Calculated properties

optB88-vdW predicts that monoclinic intermetallic ZnInGa3 in Cm (remark: doubtful: it includes the strain energy of another functional's geometry) has a ΔE_f of 0.04 eV per atom.
LDA predicts that FeB-type hafnium monosilicide (remark: doubtful: it includes the strain energy of another functional's geometry) has a ΔE_f of -0.90 eV per atom. As measured, HfSi (Pnma) has a formation enthalpy of -34 kcal/mol (298 K, listed as formation energy).
optB88-vdW predicts that trigonal In6NP5 in P3m1 (remark: doubtful: it includes the strain energy of another functional's geometry) has a ΔE_f of -0.12 eV per atom.
r²SCAN+D3(BJ)-ATM predicts that RbPtO6I in P312 has a ΔE_f of -0.84 eV per atom.
r2SCAN predicts that MgScSe2 in P4/mmm has a ΔE_f of -1.58 eV per atom.
PBEsol gives monoclinic RbKSe5 (rubidium potassium selenide) in Cm a ΔE_f of -0.59 eV per atom.
LAK predicts that rhombohedral LuScIn2N4 (lutetium scandium indium nitride) in R-3m (remark: doubtful: it includes the strain energy of another functional's geometry) has a ΔE_f of -0.97 eV per atom.
PBEsol+D3(BJ) predicts that monoclinic Ba4Se2BrCl3 in Cm (remark: doubtful: it includes the strain energy of another functional's geometry) has a ΔE_f of -2.39 eV per atom.
PBEsol predicts that monoclinic Cs2GeS3 in C2/m has a ΔE_f of -1.01 eV per atom.
SevenNet-l3i5 (machine-learned potential) predicts that Mg2LuAg in F-43m has a ΔE_f of -0.15 eV per atom.
PBEsol predicts that Hf3N4 in C2/m has a ΔE_f of -1.84 eV per atom.
SG4 predicts that cubic Cu3PTe4 in P-43m has a ΔE_f of 0.07 eV per atom.